Simulation summary

Task: estimate the r2SCAN+rVV10 result for acetylacetone (enol) adsorbed on fluorinated bixbyite Y2O3(111), with 3.1 bridging F per nm² (coverage 0.52 per nm², intact) (remark: at best metastable, as a reacted form is lower in r2SCAN+rVV10).
Answer: shortest bond from adsorbate C to surface Y 2.71 Å, shortest bond from adsorbate O to surface Y 2.36 Å and shortest bond from adsorbate C to surface O 1.45 Å